Calculated properties

Task: estimate the r2SCAN result for cubic zinc sulphide (space group F-43m, cubic) (under [111] uniaxial tensile stress).
Answer: small-strain Young's modulus 126 GPa